First-principles data

At the HSE06 (partly with r2SCAN force constants) + T-matrix and Boltzmann transport level, interstitial Na in bixbyite In2O3 (Ia-3) (charge +1, no free-carrier scattering, 1e20 defects/cm³) (remark: the same calculation in r2SCAN missed its lab check on dopants that give free carriers; the defect's scattering is probably a little low) shows a 300 K lattice thermal conductivity with phonon MFPs boundary-limited to 20 nm of 3.49 W/(m·K), a 300 K lattice thermal conductivity with phonon MFPs boundary-limited to 100 nm of 5.65 W/(m·K) and a 300 K lattice thermal conductivity with phonon MFPs boundary-limited to 1000 nm of 9.37 W/(m·K).
According to HSE06 (partly with r2SCAN force constants) + T-matrix and Boltzmann transport, Rh substituting for Si in β-N4Si3 (N_defect = 1e20 cm^-3, charge state +1, free-carrier scattering omitted) (remark: the same calculation in r2SCAN missed its lab check on dopants that give free carriers; the defect's scattering is probably a little low; may not be converged in the phonon mesh; this method makes the pure crystal's conductivity far too high) has a 300 K lattice thermal conductivity k⊥c of 49.4 W/(m·K) and a lattice contribution to the thermal conductivity in the c direction at 300 K of 88.5 W/(m·K).
At the r2SCAN + T-matrix and Boltzmann transport level, Zr on B's site in BN (F-43m) (neutral, 1 unpaired electron, 1e20 defects/cm³) (remark: this method missed its lab check; leaves out scattering by the defect's spin or reorientation; the force constants are rough) shows a lattice thermal conductivity at 300 K with defect scattering from the mass difference only of 341 W/(m·K) and a lattice thermal conductivity κL at 300 K including only the force-constant perturbation of the defect of 272 W/(m·K).
At the r2SCAN + T-matrix and Boltzmann transport level, interstitial Mn in zinc-blende GaAs (F-43m) (charge +2, 5 unpaired electrons, no free-carrier scattering, 1e20 defects/cm³) (remark: this method missed its lab check on dopants that give free carriers; the defect's scattering is probably a little low; leaves out scattering by the defect's spin or reorientation) shows a 300 K lattice thermal conductivity with phonon MFPs boundary-limited to 20 nm of 5.75 W/(m·K), a 300 K lattice thermal conductivity with phonon MFPs boundary-limited to 100 nm of 11.7 W/(m·K) and a 300 K lattice thermal conductivity with phonon MFPs boundary-limited to 1000 nm of 21.2 W/(m·K).
According to HSE06 (partly with r2SCAN force constants) + T-matrix and Boltzmann transport, Cr substituting for Al in w-AlN (charge state -1, 4 unpaired electrons, free-carrier scattering neglected, defect concentration 1 × 10²⁰ cm⁻³, directionally averaged) (remark: the same calculation in r2SCAN missed its lab check on dopants that give free carriers; the defect's scattering is probably a little low; leaves out scattering by the defect's spin or reorientation) has a lattice thermal conductivity κL at 300 K including only the force-constant perturbation of the defect of 160 W/(m·K).
At the PBEsol (partly with r2SCAN force constants) + T-matrix and Boltzmann transport level, As on O's site in α-Al2O3 (R-3c) (neutral, 1 unpaired electron, 1e20 defects/cm³) (remark: the same calculation in r2SCAN missed its lab check; leaves out scattering by the defect's spin or reorientation) shows a 300 K lattice thermal conductivity k⊥c of 24.4 W/(m·K) and a lattice contribution to the thermal conductivity in the c direction at 300 K of 24.0 W/(m·K).
According to PBEsol (partly with r2SCAN force constants) + T-matrix and Boltzmann transport, Se substituting for O in baddeleyite-type HfO2 (neutral defect at a three-coordinate O site, Se displaced from the site on relaxation, isotropic average) (remark: the same calculation in r2SCAN missed its lab check; the host's anharmonic force constants fit less well than usual) has a κph (T = 300 K, n_def = 1 × 10¹⁷ cm⁻³) of 13.1 W/(m·K), a lattice thermal conductivity at 300 K for a defect concentration of 1 × 10¹⁸ cm⁻³ of 13.1 W/(m·K), a kL (300 K, defect conc. 1e19 cm⁻³) of 12.8 W/(m·K), a κph (T = 300 K, N_def = 1 × 10²⁰ cm⁻³) of 10.5 W/(m·K) and a lattice part of the thermal conductivity at 300 K with 1 × 10²¹ defects per cm³ of 5.63 W/(m·K).
At the r2SCAN + T-matrix and Boltzmann transport level, As on In's site in zinc-blende InP (F-43m) (charge +1, 1 unpaired electron, no free-carrier scattering, 1e20 defects/cm³) (remark: this method missed its lab check on dopants that give free carriers; the defect's scattering is probably a little low; leaves out scattering by the defect's spin or reorientation) shows a 300 K lattice thermal conductivity with phonon MFPs boundary-limited to 20 nm of 3.58 W/(m·K), a 300 K lattice thermal conductivity with phonon MFPs boundary-limited to 100 nm of 7.00 W/(m·K) and a 300 K lattice thermal conductivity with phonon MFPs boundary-limited to 1000 nm of 11.6 W/(m·K).
According to HSE06 (partly with r2SCAN force constants) + T-matrix and Boltzmann transport, interstitial Co in zinc-blende BP (F-43m) (charge +1, 2 unpaired electrons, no free-carrier scattering, 1e20 defects/cm³) (remark: the same calculation in r2SCAN missed its lab check on dopants that give free carriers; leaves out scattering by the defect's spin or reorientation; from a small supercell, whose images affect the defect strongly) has a 300 K lattice thermal conductivity with phonon MFPs boundary-limited to 20 nm of 27.9 W/(m·K), a 300 K lattice thermal conductivity with phonon MFPs boundary-limited to 100 nm of 62.0 W/(m·K) and a 300 K lattice thermal conductivity with phonon MFPs boundary-limited to 1000 nm of 106 W/(m·K).
At the r2SCAN + T-matrix and Boltzmann transport level, I substituting for C in zinc-blende CSi (defect charge +1, carrier-phonon scattering not included) (remark: this method missed its lab check on dopants that give free carriers; the defect's scattering is probably a little low; may not be converged in the phonon mesh) shows a κph (T = 300 K, n_def = 1 × 10¹⁷ cm⁻³) of 502 W/(m·K), a lattice thermal conductivity at 300 K for a defect concentration of 1 × 10¹⁸ cm⁻³ of 481 W/(m·K), a kL (300 K, defect conc. 1e19 cm⁻³) of 385 W/(m·K) and a κph (T = 300 K, N_def = 1 × 10²⁰ cm⁻³) of 180 W/(m·K).
According to r2SCAN + T-matrix and Boltzmann transport, Gd on In's site in zinc-blende InAs (F-43m) (neutral, 1e20 defects/cm³) (remark: this method missed its lab check; the host's gap nearly or wholly closes in this functional) has a 300 K lattice thermal conductivity with phonon MFPs boundary-limited to 20 nm of 2.71 W/(m·K), a 300 K lattice thermal conductivity with phonon MFPs boundary-limited to 100 nm of 5.04 W/(m·K) and a 300 K lattice thermal conductivity with phonon MFPs boundary-limited to 1000 nm of 8.41 W/(m·K).
At the r2SCAN + T-matrix and Boltzmann transport level, the Li interstitial in rutile O2Sn (q = +1, without phonon-carrier scattering, orientational average) (remark: this method missed its lab check on dopants that give free carriers; the defect's scattering is probably a little low) shows a κph (T = 300 K, n_def = 1 × 10¹⁷ cm⁻³) of 47.1 W/(m·K), a lattice thermal conductivity at 300 K for a defect concentration of 1 × 10¹⁸ cm⁻³ of 47.0 W/(m·K), a kL (300 K, defect conc. 1e19 cm⁻³) of 46.2 W/(m·K), a κph (T = 300 K, N_def = 1 × 10²⁰ cm⁻³) of 40.0 W/(m·K) and a lattice part of the thermal conductivity at 300 K with 1 × 10²¹ defects per cm³ of 23.4 W/(m·K).